DFT results

According to HSE06, Sr$_2$GaSiN [P2$_1$/m] has a calculated band gap of 0.62 eV.